Task: estimate the PBE result for NbWSi4 (space group C2/m) (+2.25% biaxial strain in the (100) plane).
Answer: distance from silicon to the furthest atom in its first coordination sphere 2.763 angstrom and out-of-plane strain ε⊥ for the (100) orientation -0.833 %

Q: What does GW (G0W0 from PBE) give for AlInAsSb (space group Pmm2, orthorhombic) (uniaxially strained by +2.4% along [001])?
A: The calculated band gap is 0.52 eV.

Q: What does PBE give for the niobium zirconium titanium silicide NbZrTi2Si4 (space group Pmmm, orthorhombic)?
A: The near-Fermi-level density of states (DOS, window half-width ≈ 0.2 eV) is 0.537 states/eV per atom.

Task: estimate the LDA result for a sheet of HfSeTe.
Answer: vacuum work function 5.03 eV

Q: What does LDA give for L12 Ag3Au (space group Pm-3m)?
A: The volume per atom is 16.2 A^3/atom.

Q: What does HSE03 give for cobalt fluoride (space group P42/mnm, tetragonal)?
A: The net magnetization is 0.00 μB/atom.

Task: estimate the revPBE result for TaTiO4 (space group Cmmm) (on the lattice of TaNbO4).
Answer: net magnetization 0.11 μB/atom

Task: estimate the TPSS result for TiMoC (space group P3m1).
Answer: calculated band gap 0.00 eV